First-principles data

HSE06 gives the (111) surface of Cu2ZnSiSe2S2 in Fmm2 (ending in half a plane of Zn over Se, from the bulk band edges) an EA of 3.23 eV.
r²SCAN gives ZnMn2S4 in Fd-3m a net spin moment of 1.14 μB/atom.